compound	symmetry	case	method	remark	result	measured
B1 sodium iodide	-	-	DFT-r2SCAN	-	low-frequency dielectric constant 7.0	static permittivity = 7.28 (NaCl type)
orthorhombic MgGe2O5	Cmcm, orthorhombic	-	DFT-PBE	-	heat of formation -1.85 eV per atom	-
KGaF4	I-4m2	(100) surface, 7.4 Å film	DFT (LDA)	-	ionization potential (IP) 8.97 eV	-
galena (lead(II) sulfide)	-	(001) face, 12.0 Å film	DFT-r2SCAN	-	ionization potential (IP) 4.62 eV	PbS (Fm-3m): ionisation energy = 5 eV (photoemission threshold)
monoclinic antimony(III) phosphate	P21/m, monoclinic	(010) face, 18.2 Å film	DFT-PBEsol	-	average nearest-neighbor distance ⟨dNN⟩ 1.649 angstrom; film thickness measured between the outermost atomic centers 16.78 angstrom; separation of the closest pair of atoms 1.528 angstrom	-
FeAsS	P21/c	(001) surface, 7.9 Å film	DFT-PBE	doubtful	work function 4.60 eV	-
orthorhombic Ga2AlAs3	Imm2, orthorhombic	(010) face, 6.0 Å film	HSE06@PBE	-	calculated bandgap energy 0.91 eV	-
copper	-	(111) face, 12.3 Å film	DFT-PBE	-	mean density of states in a window of roughly ±0.2 eV centred on EF 0.320 states/eV per atom	-